Q: What does LDA give for orthorhombic YAlN<sub>2</sub> (space group Pna2<sub>1</sub>) (remark: doubtful: it includes the strain energy of another functional's geometry)?
A: The formation energy from the elements is -1.72 eV per atom.

Q: What does optPBE-vdW give for Y at the Ta position (Y<sub>Ta</sub>) in B1 tantalum monocarbide (substituted fraction x = 1/16) (remark: doubtful: it includes the strain energy of another functional's geometry)?
A: The substitution energy E<sub>sub</sub> is 0.51 eV.

Q: What does PBEsol give for triclinic Pd<sub>13</sub>Si<sub>2</sub> (space group P-1)?
A: The formation energy from the elements is -0.32 eV per atom.

Q: What does r2SCAN give for rhombohedral dizirconium carbide (space group R-3m)?
A: The calculated band gap is 0.00 eV.

Q: What does PBEsol give for the (110) tetragonal Ti<sub>2</sub>CoPd surface (space group P4/mmm) (9.9 Å thin film)?
A: The surface energy is 2.04 J/m2.

Q: What does PBEsol give for the (101) tetragonal Zr<sub>4</sub>PtSi surface (space group P4/mcc) (8.3 Å thin film)?
A: The surface energy is 1.99 J/m2.

Q: What does rVV10 give for Ta₂ReS₅Se (space group Cm, #8)?
A: The formation energy from the elements is -0.98 eV per atom.

Q: What does HSE06 give for tetragonal CaAu<sub>2</sub>GaGe (space group P4/nmm)?
A: The calculated band gap is 0.00 eV.

Q: What does r2SCAN give for neutral Al on the As site (Al<sub>As</sub>) (site 3 of 5) in monoclinic In<sub>4</sub>Al<sub>4</sub>As<sub>5</sub>Sb<sub>3</sub> (space group Cm) (periodic cell with 32 atoms)?
A: The average outward breathing displacement of the defect's nearest neighbours is 0.017 Å and the max. displacement of host atoms is 0.183 Å.

Q: What does WC give for a neutral N vacancy (Vac<sub>N</sub>) (next to 3 Hf and 3 Nb) in trigonal HfNb<sub>2</sub>VN<sub>4</sub> (space group P3m1) (relative to the pure elements, supercell of 32 atoms) (remark: doubtful: it includes the strain energy of another functional's geometry)?
A: The defect formation energy is 3.99 eV.

Task: estimate the HSE06 result for a (110) film of Mg2AuAg (about 9 Å thick, with Pd for the outermost Ag).
Answer: calculated band gap 0.00 eV

Q: What does r2SCAN give for a neutral Rh vacancy (V<sub>Rh</sub>) in trigonal TiRhAs (space group P31m) (relative to the pure elements, supercell of 27 atoms)?
A: The defect formation energy is 1.30 eV.

Q: What does r2SCAN give for a neutral P vacancy (V<sub>P</sub>) in monoclinic La<sub>6</sub>RhP<sub>2</sub>S<sub>3</sub> (space group C2/m) (periodic cell with 36 atoms)?
A: The mean density of states in a window of roughly ±0.4 eV centred on E<sub>F</sub> is 0.563 states/eV per atom.

Q: What does r2SCAN+SOC give for a neutral Zr vacancy (next to 6 N) in Zr4NbCN4 (space group R-3m) (30-atom cell)?
A: The mean density of states in a window of roughly ±0.4 eV centred on E<sub>F</sub> is 0.249 states/eV per atom.

Q: What does r2SCAN give for Bi at the Ca position (Bi<sub>Ca</sub>) in hydrophilite (calcium chloride) (substituted fraction x = 1/8)?
A: The calculated largest energy gap near the Fermi level is 2.704 eV and the calculated energy separation between the highest filled and lowest empty states is 1.455 eV.
When undoped CaCl2 (Pnnm) is measured, the band gap is 10.5 eV (single crystal, XPS and quantum yield).

Q: What does r2SCAN+rVV10 give for the (111) cubic Ni<sub>6</sub>Zn<sub>2</sub>C surface (space group Fm-3m) (8.3 Å thin film)?
A: The WF is 5.29 eV.

Q: What does WC give for the (110) tetragonal Mg<sub>2</sub>ZrTi surface (space group P4mm) (10.5 Å thin film)?
A: The mean density of states in a window of roughly ±0.2 eV centred on E<sub>F</sub> is 1.191 states/eV per atom.

Q: What does r2SCAN give for Cr at the W position (Cr<sub>W</sub>) in inverse trirutile WV<sub>2</sub>O<sub>6</sub> (substituted fraction x = 1/4)?
A: The lattice constant a is 4.600 Å, the cell length c is 8.773 Å, the average distance from the dopant site to its 6 nearest neighbors is 1.984 Å and the volume change per atom is -1.958 %.

Task: estimate the mBEEF result for a two-dimensional crystal of rhombohedral RhSb<sub>3</sub>S<sub>8</sub> (space group R-3m) (2 monolayers).
Answer: calculated band gap 0.00 eV

Q: What does rev-vdW-DF2 give for rhombohedral HgAsP (space group R3m)?
A: The calculated largest energy gap near the Fermi level is 0.295 eV and the calculated energy separation between the highest filled and lowest empty states is 0.295 eV.

Q: What does PBEsol give for the (100) surface of Ti4TaN4 (space group I4/m) (6.6 Å film)?
A: The WF is 3.05 eV.

Task: estimate the r2SCAN result for orthorhombic IrBiS (space group Pca2<sub>1</sub>).
Answer: m<sub>e</sub>* 0.94 m_e

Task: estimate the vdW-DF2 result for a (100) film of AgAl (about 9 Å thick ({110} on the underlying cubic axes), with Sn for the outermost Al).
Answer: calculated band gap 0.00 eV

Q: What does r2SCANh give for monoclinic Y<sub>4</sub>Sc<sub>3</sub>InN<sub>8</sub> (space group P2/m)?
A: The calculated largest energy gap near the Fermi level is 1.403 eV and the calculated energy separation between the highest filled and lowest empty states is 1.403 eV.

Task: estimate the PBEsol result for Al at the Ga position (Al<sub>Ga</sub>) (next to 4 Co and 4 Fe) in tetragonal FeCo<sub>3</sub>Ga<sub>4</sub> (space group P4/mmm) (x_Al = 12.5%).
Answer: mean density of states in a window of roughly ±0.4 eV centred on E<sub>F</sub> 0.679 states/eV per atom, spin polarisation of the electronic states near the Fermi level -8.19 %, total spin moment per cell 0.298 μ_B and largest on-site spin moment 0.199 μ_B

Q: What does PBEsol give for Pb at the Mg position (Pb<sub>Mg</sub>) (13-fold site) in trigonal Mg<sub>6</sub>PtGa<sub>2</sub> (space group P31m) (substituted fraction x = 1/36)?
A: The mean density of states in a window of roughly ±0.4 eV centred on E<sub>F</sub> is 0.360 states/eV per atom.

Q: What does HSE06 give for a (001) film of Mg3PdIn (about 9 Å thick (on the ordered crystal's own axes), with Sn for the outermost In)?
A: The calculated band gap is 0.00 eV.

Task: estimate the r2SCAN-L result for neutral Ni on the Co site (Ni<sub>Co</sub>) in cubic NbCo<sub>4</sub>Ni (space group F-43m) (relative to the pure elements, supercell of 24 atoms) (remark: doubtful: it includes the strain energy of another functional's geometry).
Answer: defect formation energy -0.13 eV

Q: What does r2SCAN give for monoclinic Y<sub>2</sub>Sc<sub>2</sub>AlN<sub>5</sub> (space group C2/m)?
A: The calculated band gap is 0.68 eV.

Q: What does LDA give for a neutral Be vacancy (V<sub>Be</sub>) (10-fold site) in rhombohedral Be<sub>17</sub>Hf<sub>2</sub> (space group R-3m) (periodic cell with 38 atoms)?
A: The mean density of states in a window of roughly ±0.4 eV centred on E<sub>F</sub> is 0.176 states/eV per atom.

Task: estimate the r2SCAN+rVV10 result for neutral H in an interstitial position (H<sub>i</sub>) in monoclinic CrCo<sub>4</sub> (space group C2/m) (periodic cell with 30 atoms) (remark: doubtful: the cells may be in different spin or electronic states, so their differences needn't come from the stated change).
Answer: mean density of states in a window of roughly ±0.4 eV centred on E<sub>F</sub> 0.933 states/eV per atom, spin polarisation of the electronic states near the Fermi level -53.58 %, total spin moment per cell 33.47 μ_B and largest on-site spin moment 2.761 μ_B

Task: estimate the r2SCAN result for Hf at the Zr position (Hf<sub>Zr</sub>) in rhombohedral Zr<sub>2</sub>Ti<sub>2</sub>VN<sub>5</sub> (space group R-3m) (substituted fraction x = 1/8) (remark: doubtful: the cells may differ in a second way, such as a distortion that only some of them made, so their differences needn't come from the stated change).
Answer: substitution energy E<sub>sub</sub> -0.09 eV